Computed values

stepped Rh(211) slab with one Zr-for-Rh substitution in its topmost atomic plane by r2SCAN+rVV10 on rescaled rev-vdW-DF2 geometries (remark: the same calculation in rev-vdW-DF2 missed its lab check on pure metals; the slab may have a lower magnetic state) → Zr-for-Rh substitution energy vs. solid zirconium and rhodium -2.75 eV, energy of segregation from the corresponding site 4.5 Å deep to this site (negative if favorable) -0.71 eV
interfacial Ge dangling bond (O₂Ge back-bonds) at the Ge(001)/GeO$_2$ interface, structural model 2, 1.1 Å into the amorphous GeO2 from interface 1, total charge 0, reaction: Ge-H + H2O → Ge-OH + H2 by r2SCAN + harmonic transition-state theory (remark: one path at one site in one model; an end point may not be fully relaxed; only H's modes are counted; no tunnelling; not checked against measurements) → KIE (k$_H$/k$_D$) of the forward reaction at 125 °C 5.0, KIE (k$_H$/k$_D$) of the forward reaction at 400 °C 2.8, k$_H$/k$_D$ for the reverse reaction at 125 °C 2.8, k$_H$/k$_D$ for the reverse reaction at 400 °C 2.3
interfacial Ge in the Mo(110)/N-TiN(111) coincidence interface (N-terminated TiN), substituting on the most open Mo site, one solute atom per 0.98 nm², matched at 14:13 surface cells, rotated by 0.8°, TiN strained by 0.2% and -2.7% by r²SCAN (remark: not checked against measurements; an idealized interface, with no sites tried inside the TiN) → solute segregation energy, referenced to a substitutional site in bulk Mo (negative values favour segregation) -0.25 eV
Ga-Zn-O in the amorphous phase (Ga:Zn at. ratio 1:1), Zn atom (bonded to 4 O and 1 H; to 4 O without the defect; 1.79 Å from the defect) at interstitial H (charge -1; as H on metal; nearest metals Zn at 1.7 Å, Zn at 1.8 Å, Zn at 2.3 Å, Zn at 2.4 Å and Zn at 2.7 Å) by r²SCAN (remark: not checked against measurements; a learned potential made the glass; usually not the lowest form at this charge; includes a lasting rearrangement of the glass; without the cell's charged background, about 0.2 eV higher per unit of positive charge; with the core hole its sign may differ) → Zn 1s XPS binding energy shift (initial-state approximation) referenced to the mean of all Zn sites in the defect-free film -0.12 eV, Zn 1s binding energy shift without final-state effects, relative to the same atom in the absence of the defect -0.22 eV
zinc oxide, cobalt atom occupying a zinc lattice site, charge +1, 4 unpaired electrons, no free-carrier scattering, averaged over directions by r2SCAN + T-matrix and Boltzmann transport (remark: this method missed its lab check on dopants that give free carriers; the defect's scattering is probably a little low; leaves out scattering by the defect's spin or reorientation; the change in the bonds probably reaches beyond the atoms calculated) → lattice thermal conductivity at 300 K for a defect concentration of 1 × 10¹⁷ cm⁻³ 48.1 W m-1 K-1, 300 K lattice thermal conductivity at a defect density of 1E18 cm-3 48.0 W m-1 K-1, phonon contribution to the thermal conductivity at 300 K with 1 × 10¹⁹ defects per cm³ 47.6 W m-1 K-1, lattice contribution to the thermal conductivity at 300 K with 1 × 10²⁰ defects per cm³ 43.7 W m-1 K-1, lattice thermal conductivity (LTC) with 1 × 10^21 defects/cm^3 at T = 300 K 28.2 W m-1 K-1
YAG (Y3Al5O12) [Ia-3d], Li on Y's site by r2SCAN with HSE06 band edges + a polaron self-interaction correction (remark: such peaks were too low in GaN) → peak emission energy E$_{em}$ for electron capture at charge -1 (if radiative) 2.74 eV
molybdenum phosphide (11$\bar{2}$0) surface [P$\bar{6}$m2], WC-type structure, 16.2 Å slab, cut between atomic planes 1.62 Å apart, with Mo and P outermost on both sides, reconstructed in a cell of 3.18 × 11.21 Å by r²SCAN (remark: r2SCAN probably overstates the clean faces' magnetism; may depend on the slab's thickness) → work function φ 4.77 eV
alpha-quartz germania [P3$_1$21], titanium atom occupying a germanium lattice site, charge 0 by r²SCAN (remark: such values missed their lab check) → initial-state O 1s core-level shift (CLS) in binding energy vs. pristine bulk, mean over 4 atoms 1.8 Å from the defect centre -0.32 eV, initial-state Ge 2p core-level shift (CLS) in binding energy vs. pristine bulk, mean over 4 atoms 3.2 Å from the defect centre -0.08 eV, mean O 1s BE shift vs. defect-free bulk in the initial-state approximation (2 atoms 3.4 Å from the defect centre, lower-valued of 2 groups at this distance) -0.07 eV, average initial-state O 1s core-level shift (CLS, binding-energy scale) from pristine bulk for 2 atoms in the shell 3.4 Å from the defect center, higher in value of the shell's 2 environments 0.03 eV, initial-state O 1s core-level shift (CLS) in binding energy vs. pristine bulk, mean over 2 atoms 3.7 Å from the defect centre -0.01 eV, initial-state O 1s core-level binding energy shift relative to the pristine crystal for an atom 4.1 Å from the defect center -0.02 eV